Simulation summary

bare Ru(0001), HfCl4 adsorbed on a full inhibitor layer of trimethylamine (bound by NMe3 → C3H8N* + ½ H2; 3.2 per nm²), less one molecule per cell,, 1.57 nm² cell; transition-state theory on optB88-vdW//r²SCAN+rVV10 (remark: not checked against measurements; with estimated vibrations); E_a(molecular desorption, 250 °C) in the Arrhenius rate law: 1.94 eV; decadic logarithm of the molecular desorption rate constant in s⁻¹ at 150 °C: -5.5; decadic logarithm of the molecular desorption rate constant in s⁻¹ at 250 °C: -1.1; decadic logarithm of the molecular desorption rate constant in s⁻¹ at 350 °C: 1.9
amorphous SiO₂ surface bearing 4.1 OH groups per nm², bis(cyclopentadienyl)dimethylhafnium adsorbed on a full inhibitor layer of bis(dimethylamino)dimethylsilane (bound by SiMe2(NMe2)2 + H* → SiC4H12N* + C2H7N; 2.1 per nm²), less one molecule per cell,, in-plane cell area 1.45 nm²; transition-state theory on ωB97M-V//r²SCAN+rVV10 (remark: not checked against measurements; one patch of a glass that a learned potential made; the reference layer relaxed to a lower form; the slab has a lower form; with estimated vibrations); E_a(molecular desorption, 250 °C) in the Arrhenius rate law: 0.84 eV; decadic logarithm of the molecular desorption rate constant in s⁻¹ at 150 °C: 7.7; decadic logarithm of the molecular desorption rate constant in s⁻¹ at 250 °C: 9.7; decadic logarithm of the molecular desorption rate constant in s⁻¹ at 350 °C: 11.0